DFT results

an O vacancy near the interface of monoclinic ZrO2(001) on amorphous SiO2 (0.6 Å into the amorphous SiO2 from interface 1, at a site bonded to 1 Si + 1 Zr) was studied in r2SCAN meta-GGA (remark: one site in one model; the same calculation in HSE06 missed its lab check), where its thermodynamic transition level ε(+2/0) referenced to the valence band maximum of monoclinic ZrO2 equals 3.45 eV.